Simulation summary

| formula | space group | system | method | remark | result |
|---|---|---|---|---|---|
| 4H-SiC | P63mc | Al on Si's site next to interstitial H, on the quasi-cubic site of Si, net spin 1 μB at charge -1 and 0 μB at charge -2 | DFT-r2SCAN | one charge is never the lowest (negative U); the pair isn't bound at some charges; from an extrapolated curve; such barriers missed their lab check, and real ones can be far lower | classical hole capture barrier at charge -2 from the configuration coordinate diagram 0.27 eV |
| a Si dangling bond (backed by three N) near the interface of Si3N4 on the polar faces of Al0.25Ga0.75N | - | 1.0 Å into the amorphous Si3N4 from interface 2, the N face, (000-1), of Al0.25Ga0.75N against Si3N4, total charge 0, reaction: Si-H + HF → Si-F + H2 | RPBE + transition-state theory with a kT/h prefactor | one path at one site in one model; not checked against measurements | log10 of the zero-point-energy-corrected forward reaction frequency in Hz (s⁻¹) at 125 °C -9.0; log10 of the zero-point-energy-corrected forward reaction frequency in Hz (s⁻¹) at 400 °C 0.2; log10 of the ZPE-corrected reverse rate constant in s⁻¹ at 125 °C -5.6; log10 of the ZPE-corrected reverse rate constant in s⁻¹ at 400 °C 2.2 |
| α-quartz SiO2(10-10) with 7.6 vicinal silanols per nm² | - | etch step (*O)2SiF2 + HF(g) → (*O)SiF3 + *OH (HF breaking the Si-O back bond; once the site has reacted with 1 HF), cell area 1.31 nm² | r²SCAN+rVV10 | charges from the smooth valence density | overall Bader (AIM) charge on the atoms of gas-phase origin at the TS geometry -0.10 e; net Bader charge on the atoms originating from the gas, with the products adsorbed -0.15 e |
| gaseous BH2(vinyl) | - | name: vinylborane | binary-encounter-Bethe (BEB) theory on Hartree-Fock orbitals with an ωB97M-V threshold | this method missed its lab check | maximum total ionisation cross section by electron impact 7.27 Å² |
| bixbyite Y2O3 | - | N_O-Ge_Y, charge +3, spin 1/2, on the Y site with 6 O at a mean 2.28 Å, about C1 symmetry, nucleus: Y with 6 O at 2.20 to 2.42 Å, 3.27 Å from the atom with the most spin | r²SCAN on HSE06 geometries | the isotropic part lacks core polarization | ⁸⁹Y isotropic hyperfine coupling constant -6.84 MHz; ⁸⁹Y uniaxial hyperfine constant (A∥ − a_iso)/2 -0.85 MHz |
| reaction CH3OH* → CH3* + OH* on Ru(0001) precovered with 2.9 tmm per nm² | - | 1.02 nm² cell, tmm: trimethylenemethane | RPBE//rev-vdW-DF2 | not checked against measurements | energy of reaction with all species adsorbed separately 0.78 eV |
| ZnO | - | V_O-Cu_Zn, net magnetization 1 μB (q = +2), 0 μB (q = +1) | DFT-HSE06 | such barriers missed their lab check, and real ones can be far lower | ΔE_b for electron capture, q = +2 (classical, from potential energy curves along the configuration coordinate) 0.01 eV; nonradiative electron capture barrier in the Marcus approximation, charge state +2 before capture 0.00 eV; Marcus barrier for hole capture in charge state +1 0.18 eV |
| bare Si(100), with buckled dimers (p(2×2)) | - | C atom (bonded to 3 H and Si; one of 3 alike) of intact adsorbed SiMe3(OMe), coverage 0.85 per nm² | PBEsol ΔSCF on r²SCAN+rVV10 geometries | not checked against measurements; at best metastable, as a reacted form is lower | ΔE_b C 1s relative to C bonded to 3 H and Si in (CH3)3SiOCH3 vapor -0.24 eV |